Computed values

According to HSE06 on r2SCAN geometries, an In atom (bonded to 5 O at 2.03 to 2.24 Å) in am-In₂O₃ (sample 2, generated by quenching, no defect introduced) (remark: such values missed their lab check, which had only other elements; a learned potential made the glass) has a ¹¹⁵In quadrupolar coupling constant C_Q of -181 MHz.

At the rev-vdW-DF2 level, Ir(211) with an adlayer of N atoms (in-plane cell area 1.09 nm²) shows an eΦ at an adsorbate coverage of 7.3 per nm² of 6.09 eV, an average QTAIM (Bader) charge per adsorbate at 7.3 nm⁻² of -0.69 e, an eΦ at an adsorbate coverage of 9.1 per nm² of 6.01 eV and an average QTAIM (Bader) charge per adsorbate at 9.1 nm⁻² of -0.71 e.

According to scalar-relativistic r2SCAN, the zirconium–silver neutral-atom pair in isolation (lowest-energy state found, μ > 0 for Ag(δ+) polarity) has an electric dipole moment at an internuclear distance of 2.2 Å of -1.88 D and an electric dipole moment at an internuclear distance of 2.4 Å of -1.89 D.

At the r²SCAN level, an In atom (bonded to 5 O; to 6 O without the defect; 2.06 Å from the defect) at an O vacancy (charge +2; the missing O was bonded to 1 In, 2 Ga and 1 Zn; nearest metals Zn at 2.0 Å, In at 2.1 Å, Ga at 2.2 Å, Ga at 2.3 Å and In at 3.7 Å) in a-In–Ga–Zn–O with cation ratio In:Ga:Zn = 3:1:2 (remark: not checked against measurements; a learned potential made the glass; includes a lasting rearrangement of the glass; without the cell's charged background, about 0.2 eV higher per unit of positive charge; with the core hole its sign may differ) shows an initial-state contribution to the In 1s binding energy shift from the average over In atoms in the defect-free film of 0.21 eV and an initial-state indium 1s core-electron binding energy minus that of the same atom without the defect of 0.00 eV.

At the harmonic transition-state theory on r2SCAN+rVV10//rev-vdW-DF2 level, the reaction HiPr-amd* → iPr-amd* + H* on Ni/Si-terminated NiSi(111) (HiPr-amd: N,N'-diisopropylacetamidine, iPr-amd: N,N'-diisopropylacetamidinate) (remark: the same calculation in rev-vdW-DF2 missed its lab check on barriers) shows a log10 k_f(200 °C) in s⁻¹ of 8.2, a log10 k_f(300 °C) in s⁻¹ of 9.0, a log10 k_f(400 °C) in s⁻¹ of 9.7, a lg(k_rev/s⁻¹) at 300 °C, site-normalised, unit coverages of 3.8 and a log10 of the reactive uptake coefficient per gas-surface collision at T = 300 °C of 0.0.

At the harmonic transition-state theory on rev-vdW-DF2 level, SiH₂OH* → SiHOH* + H* on Ru(0001) (remark: this method missed its lab check on barriers; a bond is so stretched that an adsorbate may be little more than its pieces) shows a log10 k_f(200 °C) in s⁻¹ of 13.0, a log10 k_f(300 °C) in s⁻¹ of 13.0, a log10 k_f(400 °C) in s⁻¹ of 13.0 and a lg(k_rev/s⁻¹) at 300 °C, site-normalised, unit coverages of 10.0.

At the HISS level, missing O atom near the interface of amorphous Al₂O₃ with amorphous In₃GaZn₂O₈ (a-Al₂O₃ side, 3.2 Å from interface 2, site with 3 Al nearest neighbors) (remark: one site in one model; a nearby site is lower; a lower state of another sort isn't counted; not converged with the cell's size; a lower structure may be missing; the same calculation in HSE06 missed its lab check) shows an effective correlation energy U (negative for negative-U behavior), charge state +1 of -1.40 eV.

At the r2SCAN-D4//ωB97X-D3(BJ) level, the gas-phase dissociation SiCl3(OMe) → SiCl2(OMe) + Cl (remark: not checked against measurements) shows a bond dissociation energy at 0 K of 4.68 eV.

At the binary-encounter-Bethe (BEB) theory on Hartree-Fock orbitals with an ωB97M-V threshold level, gaseous BeMe2 (name: dimethylberyllium) (remark: not checked against measurements) shows a Maxwellian EII rate coefficient at kT_e = 2 eV of 1.5e-16 m³/s, a Maxwellian EII rate coefficient at kT_e = 3 eV of 1.4e-15 m³/s, a Maxwellian EII rate coefficient at kT_e = 5 eV of 1e-14 m³/s and a Maxwellian EII rate coefficient at kT_e = 10 eV of 5.6e-14 m³/s.

According to PBE0-D3(BJ), the gas-phase reaction Mg(NH2)2 → Mg(NH2) + NH2 (remark: not checked against measurements) has an enthalpy of bond dissociation at 298 K of 331.8 kJ/mol and a reaction entropy at a temperature of 298 K and a pressure of 1 bar of 147 J/(mol K).

At the rev-vdW-DF2 level, an ordered monolayer of the phosphonic acid C8H19O3P (R-PO(OH)2 → RPO3H* + ½ H2, R = octyl) on clean Co(0001) (coverage 3.81 molecules nm⁻², 1 per surface cell) shows a number of gauche defects in the tails of 0 per cell, an average number of bonds between adsorbate and surface, N_b of 3 per molecule and an average distance from the adsorbate's O to the surface Co atoms it is bonded to of 2.13 Å.

At the PBE0-D3(BJ)/SMD//B3LYP-D4 level, the aqueous cleavage of the Y-O bond of YCl2(H2O)-OY(OH)2(H2O) (a cluster model of Y2O3) by HF with H3O⁺ (3 further explicit waters, etchant at 1 mol/L, its parts already together, a path on which the metal first binds the new group) (remark: this method missed its lab check; the metal has fewer neighbors than in many solids, so may react far more easily than its film; the metal may hold too few waters; ωB97M-V's barriers on metals are below measured ones; forms with a further bridge, which can be much lower, were left out) shows a Δ‡G at 25 °C (greatest increase from the reactants or any preceding local minimum) of 48.8 kJ/mol and a log10 of the reaction rate per bond in 1/s from the Eyring equation at 25 °C with the preassociated etchant complex at 1 M of 4.2.

At the HSE06 (partly with r2SCAN force constants) + T-matrix and Boltzmann transport level, W replacing Al in AlN (defect charge +1, spin moment 2 μ_B, concentration 1·10²⁰ cm⁻³, neglecting scattering by free electrons and holes) (remark: the same calculation in r2SCAN missed its lab check on dopants that give free carriers; the defect's scattering is probably a little low; leaves out scattering by the defect's spin or reorientation) shows a mean defect-induced phonon scattering rate at 2 THz of 51 ns⁻¹, a mean defect-induced phonon scattering rate at 3 THz of 170 ns⁻¹, a mean defect-induced phonon scattering rate at 4 THz of 320 ns⁻¹, a mean defect-induced phonon scattering rate at 6 THz of 84 ns⁻¹, a mean defect-induced phonon scattering rate at 8 THz of 89 ns⁻¹ and a mean defect-induced phonon scattering rate at 12 THz of 90 ns⁻¹.

At the DD-PBE0 level, the O₂ interstitial in amorphous In-Zn oxide with a cation ratio of In:Zn = 1:5 (mean over sites beside voids) (remark: a learned potential made the glass; not checked against measurements, and a related check on crystals missed; the sites that gave a value needn't be typical) shows an effective U parameter (correlation energy) of 0.66 eV.

At the r2SCAN ΔSCF level, a Zn atom (with a share of the trapped electrons; neighbours O at 2.00, 2.11 and 2.21 Å; nearest metal Zn at 2.50 Å; 1.53 Å from the defect) at an O vacancy (charge 0; the missing O was bonded to 1 Ga and 3 Zn; nearest metals Zn at 1.5 Å, Zn at 1.6 Å, Zn at 1.9 Å, Ga at 2.6 Å and Zn at 3.1 Å) in a-In–Ga–Zn–O with cation ratio In:Ga:Zn = 1:3:6 (remark: not checked against measurements; a learned potential made the glass; includes a lasting rearrangement of the glass) shows a XPS chemical shift ΔE_b of the Zn 2p level relative to its mean in the defect-free film of 0.32 eV.

At the r2SCAN+rVV10 level, the reaction [C5HF6O2]* + HfCl4 → Cl* + [C5HF6O2]HfCl3 at a full inhibitor layer of hexafluoroacetylacetone (enol) (bound by Hhfac + NH2* → C5HO2F6* + NH3; 1.7 per nm²) on amorphous Si3N4 with 4.3 NH2 and 4.3 NH per nm² (1.16 nm² cell) (remark: one patch of a glass that a learned potential made; the slab has a lower form) shows a Bader net atomic charge of the reacting Si at the saddle point of 3.07 e, a Bader net atomic charge of the reacting O at the saddle point of -1.26 e, a Bader net atomic charge of the reacting Hf at the saddle point of 2.51 e and a Bader net atomic charge of the reacting Cl at the saddle point of -0.65 e.

At the RPBE//rev-vdW-DF2 level, the reaction Al(CH2CHCH2)Cl* → AlCl* + CH2CHCH2* on Al/Co-terminated CoAl(110) shows a reaction barrier measured from the adsorbed reactant of 0.19 eV.

According to harmonic transition-state theory on optB88-vdW//rev-vdW-DF2, dissociation of surface-bound cyclo[C(CH₂CH₃)(SiI)CHCHCHCH] into cyclo[C(CH₂CH₃)(Si)CHCHCHCH]* and I* on NiSi₂(111) terminated by Si (remark: the same calculation in rev-vdW-DF2 missed its lab check on barriers) has a log10 k_f(200 °C) in s⁻¹ of 10.8, a log10 k_f(300 °C) in s⁻¹ of 11.1, a log10 k_f(400 °C) in s⁻¹ of 11.3 and a lg(k_rev/s⁻¹) at 300 °C, site-normalised, unit coverages of 11.0.

According to ωB97X-D3(BJ), gaseous CH3C≡CH⁺ (doublet, cation of: propyne) has a Hirshfeld group charge of CH of 0.40 e, a Hirshfeld charge on the C atom not bonded to H of 0.20 e, a Hirshfeld group charge of CH₃ of 0.40 e, a spin population (Hirshfeld) of the CH moiety of 0.53, a spin population (Hirshfeld) on the C atom with no C–H bond of 0.35 and a spin population (Hirshfeld) of the CH₃ moiety of 0.12.

According to ωB97M-V//ωB97X-D3(BJ), the gas-phase dissociation ZrCl2(OMe)2 → ZrCl2(OMe) + OCH3 (remark: not checked against measurements) has a bond dissociation energy at 0 K of 4.88 eV.

According to HISS, Y in an interstitial position in Si (total magnetization (μB): 1 for q = +2, 2 for q = +1) (remark: the spin is unsure; from an extrapolated curve; such barriers missed their lab check, and real ones can be far lower) has an electron capture barrier E_b (classical, CCD, initial charge state q = +2) of 1.17 eV.

At the scalar-relativistic ωB97M-V level, the helium–manganese neutral-atom pair in isolation (lowest potential curve found, separated-atom asymptote set to zero) (remark: not checked against measurements) shows an interaction energy ΔE_int at 0.6 Å of 73.39 eV, an interaction energy ΔE_int at 0.7 Å of 45.84 eV, an interaction energy ΔE_int at 0.8 Å of 29.33 eV, an interaction energy ΔE_int at 0.9 Å of 18.89 eV, an interaction energy ΔE_int at 1 Å of 12.38 eV and an interaction energy ΔE_int at 1.1 Å of 8.389 eV.

According to TASK on r2SCAN+rVV10 geometries, an MFM capacitor at V = 0 (film: Pca21 HfO₂ (001), both electrodes: WN (0001) with N termination) (monodomain ferroelectric 8 cation layers thick, NiAs-phase WN strained to be commensurate with it, sharp interfaces, zero of polarization at cubic fluorite) (remark: not checked against measurements; the electrode is strained by up to 6.7%; an electrode reconstructed) has a through-thickness electric field in the film (positive along P, negative against it) of 16.5 MV/cm.

According to HSE06 at r2SCAN's lattice, a complex of Si replacing Hf and an O self-interstitial in monoclinic HfO₂ (P2₁/c) (q = +1, 3-coordinate O site, point group C1) has an O–O bond length at the defect of 1.309 Å and an interatomic distance d_Si–O from the defect Si, averaged over 2 adjacent O atoms of 1.753 Å.

At the LDA on r2SCAN+rVV10 geometries level, the 6-cation-layer free-standing (100) slab of C2/m θ-Al₂O₃ (indexed to lattice parameters 11.8, 2.9 and 5.6 Å, clean slab with relaxed in-plane lattice vectors, areas of the bulk-truncated slab) (remark: not checked against measurements) shows a γ_surf (mean of both faces) of 0.87 J/m², an energy relative to the bulk α (corundum, R-3c) phase of 275.8 meV per cation, an energy of the crystal that it was cut from relative to the bulk α (corundum, R-3c) phase of 127.8 meV per cation and a vacuum-level difference ΔE_vac between the two sides (absolute value) of 0.00 eV.

According to HSE06 on r2SCAN+rVV10 geometries, zinc blende AlN co-doped with 8.33% Ca and 4.17% V on the cation sites (fully relaxed, single Al₄₂Ca₄V₂N₄₈ SQS) (remark: not checked against measurements) has a VBM relative to wurtzite, aligned at the anions of 0.49 eV and a conduction-band offset relative to the wurtzite phase, aligned at the anions of -0.37 eV.

According to HSE06, N replacing O in normal spinel MgAl₂O₄ (remark: not checked against measurements) has a lowest stable net charge of -1 e.

At the r2SCAN+rVV10 level, H₂O/α-cristobalite SiO₂(101) with 4.9 Cl nm⁻² (molecular adsorption, coverage 0.61 nm⁻²) shows a sum of the net atomic Bader charges over the adsorbate of 0.00 e and a change in vacuum level on adsorption of -0.24 eV.

At the RPBE//rev-vdW-DF2 level, CH₃CH₂CH₂CH on the Al-terminated (100) surface of RuAl (remark: the same calculation in rev-vdW-DF2 missed its lab check) shows a formation energy ΔE_f with respect to gaseous CH₄ and H₂ of 3.86 eV.

At the PBE0-D3(BJ) level, gaseous TiF4(OH2) shows a dipole moment of 4.25 D, a HOMO energy level of -10.92 eV, a calculated E_gap (HOMO-LUMO) of 8.40 eV, an E_ZPVE of 90.9 kJ/mol, an entropy at 298 K and standard pressure of 378 J/(mol K) and a harmonic IR peak position of the most intense band of 773 cm^-1.

At the r2SCAN+rVV10 on rev-vdW-DF2 geometries level, an ordered monolayer of the thiol C11H24S (R-SH → RS* + ½ H2, R = undecyl) on clean Cu(100) (remark: not checked against measurements; without the metal adatoms that real thiolates bind; a small difference, which magnifies errors) shows an incremental reaction energy per added molecule (3.94 → 4.51 nm⁻², negative if exothermic) of -2.2 eV and an incremental reaction energy per added molecule (4.51 → 5.26 nm⁻², negative if exothermic) of -2.6 eV.

According to r²SCAN, silicon on the gallium sublattice at a threading screw dislocation with b = [0001] in GaN (P6₃mc) (pure screw, b = [0001] along its own line, minimum-energy core found, single defect in a cell 10.4 Å long along the line) has a d_min(Si–X) in bulk, X = any neighboring atom, charge state +1 of 1.78 Å and a Lowdin charge of Si, bulk defect in charge state +1 of 1.46 e.